Calculated properties

Calculations on Cd₃Sr₄Li₂P₆ [#63] with r2SCAN meta-GGA yield an electron mass (along a) of 0.53 m_e, an electron mass (along c) of 0.75 m_e and an electron mass (along b) of 0.82 m_e.

With r2SCAN+rVV10, we obtain for KMgPdCl6 [C2] an electron mass (along b) of 6.6 m_e and an electron mass (normal to the bc plane) of 43 m_e.

Calculations on NpTlK₂O₅ [#71] with r2SCAN meta-GGA yield an electron mass (along b) of 11 m_e and an electron mass (along a) of 41 m_e.

With r2SCAN meta-GGA, we obtain for PuNa₂K₃O₆ [#12] an electron mass (along a) of 8.5 m_e, an electron mass (along b) of 9.0 m_e and an electron mass (normal to the ab plane) of 41 m_e.